## β-Ga2O3, substitutional C on the O site next to substitutional Mg on the Ga site, most stable configuration of each charge state
DD-r²SCAN results
remark: the pair may not be bound; not checked against measurements
relaxation volume for q = -1, EF at the VBM: 8.8 Å^3
Ω_rel for q = -1 with EF at the conduction-band minimum: 1.6 Å^3
dE_f/dε_∥ ((001) biaxial strain, tension positive, charge state -1, EF = E_VBM): -334 meV/%
linear coefficient of E_f(ε) for uniaxial stress in the [100] direction, ε > 0 in tension, charge state -1, εF at the VBM: -146 meV/%

## SiH3I* on Si-terminated TiSi2(021) (C49 phase, cell with a < c < b)
optB88-vdW//rev-vdW-DF2 results
remark: the same calculation in rev-vdW-DF2 missed its lab check; some starts fell apart, so it may be short-lived
ΔE_ads (negative for stable adsorption): -0.38 eV
formation energy relative to SiH4(g), HI(g) and H2(g): -1.05 eV

## the third transition state in the aqueous cleavage of the Si-Si bond of Si(OH)3-SiH3 (a cluster model of silicon) by OH⁻, 2 further explicit waters, etchant at 1 mol/L, associative path; at this point: H transfer
ωB97M-V/SMD//B3LYP-D4 results
partial charge on the central Si from IAO population analysis: 1.91 e
IAO partial charge of the leaving silicon atom: -0.07 e

## freestanding (101)-oriented Hf0.5Zr0.5O2 thin film 4 cation layers thick, cut from the ferroelectric orthorhombic Pca2_1 phase, clean slab, c as the polar axis, Hf layers alternating with Zr layers
PBEsol on r²SCAN+rVV10 geometries results
remark: not checked against measurements; includes the effect of the field from its faces' net charge
surface excess energy per unit area relative to the parent crystal, averaged over both sides: 1.706 J/m^2
energy difference E − Em (m: bulk monoclinic P21/c phase): 1035.0 meV per cation

## vapor-phase conversion of Ti(CH3)Cl3 and BH3 into TiHCl3 and BH2CH3 by exchange of ligands
PBE0-D3(BJ)//ωB97X-D3(BJ) results
remark: not checked against measurements
enthalpy of reaction at 298 K: 3.7 kJ mol⁻¹

## vapor-phase conversion of MoCl4 and Si2H6 into MoHCl3 and SiH3SiH2Cl by exchange of ligands
transition-state theory with Eckart tunneling on PW6B95-D3(BJ)//ωB97X-D3(BJ) results
remark: not checked against measurements
log10 of the high-pressure-limit rate constant (cm³ molecule⁻¹ s⁻¹) at 100 °C: -26.0
log10 of the high-pressure-limit rate constant (cm³ molecule⁻¹ s⁻¹) at 200 °C: -23.4
log10 of the high-pressure-limit rate constant (cm³ molecule⁻¹ s⁻¹) at 300 °C: -21.7
log10 of the high-pressure-limit rate constant (cm³ molecule⁻¹ s⁻¹) at 400 °C: -20.5

## Mo (Im-3m), interstitial C, under 1 bar each of CH4 and H2, if no compound forms
RPBE on rescaled r²SCAN geometries results
remark: the same calculation in r2SCAN missed its lab check on heats of solution
log10 of the equilibrium concentration of dissolved C in atoms per host atom at 100 °C: -25.8
log10 of the equilibrium concentration of dissolved C in atoms per host atom at 400 °C: -11.8
log10 of the equilibrium concentration of dissolved C in atoms per host atom at 800 °C: -5.1

## conversion of SiF(NHSiH3)3 and H2O2 to SiH3(NH2) and SiF(OOH)(NHSiH3)2 in an aqueous medium, 1 mol dm⁻³ in pure water, undissociated forms, no explicit solvent
ωB97M-V/SMD//B3LYP-D4 results
remark: checked against only a few measurements
Gibbs free energy change for the reaction at 25 °C: -10.2 kJ mol⁻¹
electronic energy change of the reaction: -5.3 kJ mol⁻¹

## beta-Si3N4, substitutional As on the Si site, charge -3, atom: As with 2 N at 1.94 to 1.95 Å and 1 Si at 2.39 Å, part of the defect
HSE06 ΔSCF on r²SCAN geometries results
remark: such values missed their lab check
As 3d BE shift referenced to the arsenic-on-silicon defect with charge +1: -6.04 eV

## isolated neutral Cr–Ge atom pair, lowest state found, referenced to the free atoms
scalar-relativistic r²SCAN results
remark: not checked against measurements
V(r = 0.6 Å): 679.7 eV
V(r = 0.7 Å): 404.3 eV
V(r = 0.8 Å): 252.3 eV
V(r = 0.9 Å): 158.9 eV
V(r = 1 Å): 100.4 eV
V(r = 1.1 Å): 63.43 eV

## (001)-(2×1) surface of Si, clean away from the reaction site, reaction SiH2* → SiH* + H* (decomposition of an adsorbed fragment; the group's H moves to a surface Si atom that is bonded to its site) bridging neighbouring atoms of two dimers in one row (Ge and Ge), A = 2.36 nm² per surface cell
transition-state theory on rev-vdW-DF2//r²SCAN+rVV10 results
remark: r2SCAN+rVV10 missed its lab check on barriers; a state with two lone dangling bonds may have a lower, spin-polarized form
log10(k/s⁻¹) at 400 °C: 8.0
log10(k/s⁻¹) at 600 °C: 9.2
log10(k/s⁻¹) at 800 °C: 9.9
log10(k/s⁻¹) at 1000 °C: 10.4

## β-ZrF4(100) decorated with a single ZrF4 unit, reaction Zr(C2H5)3* + F* → ZrF(C2H5)3(g) at the added Zr atom (originally bonded to 6 F), surface area of 1.54 nm² per cell
RPBE//r²SCAN+rVV10 results
remark: not checked against measurements
etch product desorption energy: 0.15 eV

## fcc Ir(111) / D023 Al3Zr(114) junction, stacking from bottom to top, 28:3 coincidence cell, strain ≤ 1.4%, close-packed rows rotated by 13° from one crystal to the next
RPBE results
remark: the same calculation in r2SCAN missed its lab check; an idealized interface
Wad (Al3Zr on Ir): 3.52 J/m^2

## an extra Zn atom in borosilicate glass with four B to 15 Si, mean over cells' lowest sites
DD-PBE0 on r²SCAN geometries results
remark: not checked against measurements; the glass is a bond-switching model
E(+1/+2) - E_VBM: 5.00 eV
E(0/+1) - E_VBM: 5.18 eV

## TiCl on Al-terminated γ-TiAl(110)
RPBE//rev-vdW-DF2 results
remark: the same calculation in rev-vdW-DF2 missed its lab check
E_form (ref. Ti(s), HCl(g), H2(g)): -1.58 eV

## hexagonal VSi2 (#180), disorder due to antisite defects, long-range order parameter S = 0.50, with 1 fully ordered and 0 fully disordered
r²SCAN on PBEsol geometries results
remark: the lattice partly rebuilt itself on relaxing; a cell changed shape, which a film might not allow
DOS at EF: 0.49 states/(eV atom)
energy per atom relative to the perfect crystal: 0.365 eV atom⁻¹

## amorphous InGaZnO4 quenched at 3 K/ps, O atom (bonded to 1 In, 1 Ga and 1 Zn; to 1 In, 1 Ga and 2 Zn without the defect; 3.38 Å from the defect) at an O vacancy holding one H (charge +1; as H on metal; the missing O was bonded to 2 Ga and 2 Zn; nearest metals Zn at 1.6 Å, Zn at 2.2 Å, Ga at 2.3 Å, Ga at 2.6 Å and Ga at 3.5 Å)
r2SCAN meta-GGA results
remark: such values missed their lab check; a learned potential made the glass
C_Q(¹⁷O): 3.41 MHz
ηQ: 0.16

## O vacancy with added H near the amorphous HfO2/amorphous In3GaZn2O8 interface, at a depth of 0.5 Å in amorphous In3GaZn2O8 from interface 1
HSE06 hybrid DFT results
remark: one site in one model; shallow levels aren't counted; the passivant doesn't stay bonded at the defect
thermodynamically stable charge state with EF at the valence band maximum of amorphous In3GaZn2O8: 3 e
charge state of lowest formation energy at the conduction band minimum of amorphous In3GaZn2O8: 1 e

## HiPr-amd adsorbed on Co/Si-terminated CoSi2(110), HiPr-amd: N,N'-diisopropylacetamidine
detailed balance with unit sticking on rev-vdW-DF2 results
remark: this method missed its lab check on binding energies
log10 of the thermal desorption rate constant k_des in s⁻¹ at 200 °C: 2.6
log10 of the thermal desorption rate constant k_des in s⁻¹ at 300 °C: 5.7
log10 of the thermal desorption rate constant k_des in s⁻¹ at 400 °C: 7.8

## hydrogenated amorphous silicon carbonitride (SiCN:H) with 39% H (modelled as Si36N22C28H54), reaction Si-C + HF → Si-F + H-C of one molecule with one Si-C bond, at one 1.89 Å bond picked for a low product, with the attacked Si bonded to 1 H, 1 N and 2 C, and the leaving C to 1 H and 3 Si at angles of 90°, 110° and 146° to the bond
rev-vdW-DF2 on r²SCAN+rVV10 geometries results
remark: barely checked against measurements; the glass is a bond-switching model; probably about 0.2 eV too low, to judge by coupled cluster on molecules
E(TS) − E(free molecule) − E(empty glass): 0.59 eV
activation energy Ea from the lowest-energy pre-reaction state at the bond: 0.91 eV

## amorphous SiO2 slab with an areal density of 4.1 OH per nm², etch step (*O)2SiF2 + HCl(g) → (*O)SiClF2 + *OH (HCl breaking the Si-O back bond; once the site has reacted with 1 HF), Si site, starting bonds (Å): F 1.57, F 1.57, O 1.61, O 1.61, cell 1.45 nm²
ωB97M-V//r²SCAN+rVV10 with a CCSD(T) cluster correction results
remark: r2SCAN+rVV10 missed its lab check on barriers; one patch of a glass that a learned potential made; one site of one small amorphous model; the surface is metastable, as it has a lower form
barrier height measured from the adsorbed state: 1.56 eV
energy of the TS referenced to the separated reactants: 1.16 eV
reverse reaction barrier: 1.05 eV

## amorphous oxide with a metal composition of In:Ga:Zn = 1:1:2, Ga atom (bonded to 4 O and 1 H; to 4 O without the defect; 1.73 Å from the defect) at an O vacancy holding one H (charge -1; as H on metal; the missing O was bonded to 1 In, 1 Ga and 2 Zn; nearest metals Zn at 2.1 Å, In at 2.3 Å, Zn at 2.3 Å, Ga at 2.5 Å and Ga at 3.4 Å)
r2SCAN meta-GGA results
remark: not checked against measurements; a learned potential made the glass; metals trap two of the electrons, and in HSE06 such forms are almost never as stable as charge +1; includes a lasting rearrangement of the glass; without the cell's charged background, about 0.2 eV higher per unit of positive charge; with the core hole its sign may differ
ΔEB(Ga 1s, initial state) with respect to the pristine-film Ga average: 0.43 eV
initial-state ΔBE(Ga 1s) vs. the same atom without the defect: 0.05 eV

## GaN (wurtzite), B content 8.33% of cation sites, (0001) thin film under -2% biaxial strain, one quasirandom Ga44B4N48 supercell, monodomain state
DFT-LDA results
remark: not checked against measurements
C11: 426 GPa
C12: 176 GPa
C13: 115 GPa
C33: 466 GPa
C44: 100 GPa

## (Ca, Ge)-codoped w-GaN with Ca on 8.33% and Ge on 8.33% of cation sites, cell and ions relaxed to zero stress, single Ga40Ca4Ge4N48 SQS cell
r2SCAN meta-GGA results
remark: the same calculation in HSE06 missed its lab check
computed band-gap energy (counting any defect levels): 1.8 eV